Simulation summary

Q: What does DFT (LDA) give for W<sub>2</sub>V<sub>2</sub>S<sub>7</sub>Te (P3m1) (remark: doubtful: it includes the strain energy of another functional's geometry)?
A: The E<sub>form</sub> is -0.89 eV atom⁻¹.